First-principles data

crystal, case, theory, remark, result
"aqueous reaction Si(NH2)2F-N(SiH3)2 + H3PO4 + H3O⁺ (Si–N cleavage, silicon nitride cluster model)", "3 extra explicit H2O, [preassociated etchant] = 1 M, associative mechanism", ωB97M-V/SMD//B3LYP-D4, this method missed its lab check, "electronic energy of the fourth intermediate (an adduct) with respect to the isolated reactants -170.5 kJ/mol; electronic energy of the fifth transition state relative to the separated reactants (2 H transfers) -150.1 kJ/mol; ΔE_el(INT5, adduct) vs. separated reactants -197.8 kJ/mol; E_el(TS6) − E_el(separated reactants) for Si-N cleavage -168.7 kJ/mol; electronic energy of the post-reaction complex with respect to the separated reactants -189.2 kJ/mol"
gas-phase dissociative ionization e⁻ + Co(acac)(CO) → Co(acac)⁺ + CO + 2 e⁻, acac: acetylacetonato, B2GP-PLYP-D3(BJ)//ωB97X-D3(BJ), not checked against measurements, thermodynamic energy threshold E_thr at 0 K 8.82 eV